Compound	Space group	Case	Functional	Remark	Result	observed
PdLaSi	P-6m2, No. 187	-	HISS+SOC	-	theoretical energy gap 0.00 eV	-
Cu2Nb3	I4/mmm, No. 139	-	DFT-PBEsol	-	softest optical mode frequency at q = 0 (negative if unstable) 105.2 cm-1; ab-plane electron-phonon resistivity at 300 K 17.56 μΩ·cm; c-axis ρ_e-ph at 300 K 23.04 μΩ·cm; λ_ep 0.478; electron mean free path (EMFP) at 300 K 6.203 nm	-
Ga2InBSb3P	Cm, No. 8	+1% biaxial strain in the (010) plane	CAM-B3LYP	-	energy relative to the unstrained structure 2.589 meV/atom; average in-plane stress (tensile positive) 1.659 GPa	-
Cd3BeSe4	I-42m, No. 121	-	DFT-PBEsol	-	theoretical energy gap 1.05 eV	-
TlAs	P4/nmm, No. 129	-	vdW-DF-cx	-	average v_F 6.347 10⁵ m/s	-
YLa2O3	P-3m1, No. 164	-2.4% biaxial strain in the (0001) plane	MACE-MPA-0 (machine-learned potential)	without LO-TO splitting	highest optical phonon frequency at Γ 356 cm-1	-
SnLu2	P63/mmc, No. 194	-	DFT-r2SCAN	-	D(E) averaged from about 0.2 eV below to about 0.2 eV above E_F 1.155 states/eV per atom; ħω_p (directional average) 4.071 eV; basal-plane Drude plasma energy ħω_p 3.364 eV; ħω_p,c 5.205 eV; (ρλ)_avg over directions 11.43 10⁻¹⁶ Ω m²; resistivity–mean free path product in the basal plane 16.92 10⁻¹⁶ Ω m²	-
SnMgF6	Fm-3m, No. 225	-	PET-MAD-S 1.6 (machine-learned potential)	-	aggregate compressional wave velocity V_P 6.211 km/s; shear sound speed (polycrystalline) 3.400 km/s; Debye temperature Θ_D from the average sound velocity 454.7 K	-
Li4TeSeS4	C2/m, No. 12	-	DFT-PBEsol	-	shear sound speed (polycrystalline) 2.192 km/s; Debye temperature Θ_D from the average sound velocity 276.6 K	-
CoMo	P4/mmm, No. 123	-2% biaxial strain in the (001) plane	DFT-HSE06	-	softest optical mode frequency at q = 0 (negative if unstable) 179.6 cm-1	-
ordered Ge0.5Si3.5C	R3m, No. 160	-	PET-MAD-S 1.6 (machine-learned potential)	-	G_Hill 68.34 GPa; polycrystalline Young's modulus (Hill) 169.5 GPa; C11 183.4 GPa; C12 49.23 GPa; C13 65.55 GPa; C33 273.9 GPa	-
Ra2SeF2	I4/mmm, No. 139	-	SOGGA	-	volume 25.3 A^3/atom	-
RuTa3	P4/mmm, No. 123	-	DFT-HSE06	doubtful: it includes the strain energy of another functional's geometry	formation enthalpy -0.40 eV per atom	-
ordered AlAs0.2Sb0.8	R3m, No. 160	-	DFT-PBEsol	-	shear sound speed (polycrystalline) 2.697 km/s; Debye temperature Θ_D from the average sound velocity 294.4 K	-
WTiTa2Si4	Pmm2, No. 25	-	DFT-HSE06	-	formation enthalpy -0.28 eV per atom	-
ordered Cd0.5Zn0.5Te	Pmm2, No. 25	-2% biaxial strain in the (001) plane	DFT-HSE06	-	softest optical mode frequency at q = 0 (negative if unstable) 28.44 cm-1	-
AlIn2ScN4	C2/m, No. 12	-	PET-OMat-S (machine-learned potential)	-	bulk modulus B 176 GPa	-
ordered Mg0.75Cd0.25O	P4/nmm, No. 129	-	DFT-PBEsol	-	C13 100.4 GPa; C33 248.6 GPa; C44 93.88 GPa; ν_H 0.261; aggregate compressional wave velocity V_P 7.405 km/s; shear sound speed (polycrystalline) 4.212 km/s	-
Hg2Cd3S4Se	R3m	+3% biaxial strain in the (0001) plane, other dimensions held	DFT-PBEsol	-	softest optical mode frequency at q = 0 (negative if unstable) 23.15 cm-1	-
LiHf	P4/nmm, No. 129	-	DFT-r2SCAN	-	room-temperature resistivity 33.8 μΩ·cm	-
TiVCu2Ge4	P4mm	-	PET-OMAD-S (machine-learned potential)	-	softest optical mode frequency at q = 0 (negative if unstable) 95.93 cm-1	-
CaPd2Ga3	P6/mmm	-	DFT-PBEsol	-	volume 17.4 A^3/atom	-
Ag2Au	I4/mmm	+3% biaxial strain in the (001) plane	DFT-r2SCAN	doubtful	energy relative to the unstrained structure 4.630 meV/atom	-
ordered Rb0.5K2.5P	P3m1, No. 156	-1.5% biaxial strain in the (0001) plane	DFT-r2SCAN	-	energy relative to the unstrained structure 2.079 meV/atom; average in-plane stress (tensile positive) -0.638 GPa	-
MnGeN2	P63/mmc, No. 194	on the lattice of CoGeN2	DFT (LDA)	-	D(E) averaged from about 0.2 eV below to about 0.2 eV above E_F 0.611 states/eV per atom; degree of spin polarisation around E_F 11.19 %; largest on-site spin moment 1.968 μB	unstrained MnGeN2 (phase not stated): ordered moment 4.8 μB (for Mn, 4.2 K)
AlPdPt2	P4/mbm, No. 127	-	DFT-r2SCAN	-	formation enthalpy -0.70 eV per atom	-
ZrNbCN	Pmm2, No. 25	-	PET-OMat-S (machine-learned potential)	-	formation enthalpy -1.05 eV per atom	-
MgAs2	P21/m, No. 11	-	SCAN	doubtful: it includes the strain energy of another functional's geometry	formation enthalpy -0.23 eV per atom	-
CaAu2GeSe2Te2	C2, No. 5	-	HISS+SOC	doubtful: the cells may differ in a second way, such as a distortion that only some of them made, so their differences needn't come from the stated change	theoretical energy gap 2.14 eV	-
Bi3AgS6	P-1, No. 2	-	DFT-r2SCAN	doubtful: differences from other cells or methods may come from unequal k-meshes, smearings or other settings; without LO-TO splitting	highest optical phonon frequency at Γ 325 cm-1	-
Pt2CdAl	P4/mmm	on the lattice of Pt2CdZn	DFT-PBEsol	-	room-temperature resistivity 5.3 μΩ·cm	-
Ca2NiCu	Amm2	-	DFT-HSE06	-	formation enthalpy -0.08 eV per atom	-